a Si vacancy with added H near the interface of SiO2 on the polar faces of 4H-SiC (4H-SiC(0001) Si-face/SiO2, interface no. 1, 0.7 Å on the semiconductor side) was studied in DFT-r2SCAN (remark: one site in one model; the passivant doesn't stay bonded at the defect; the defect moves or rebonds away from this site; includes a wider rearrangement of the stack; its depth differs with its charge; the same calculation in HSE06 missed its lab check), where its transition level above valence band of 4H-SiC (+3/0) equals 0.52 eV.